Calculated properties

Ni1 V3 in Pm$\bar{3}$n, niobium incorporated on the vanadium sublattice, substituted fraction x = 1/24 by HSE -> substitution energy 0.41 eV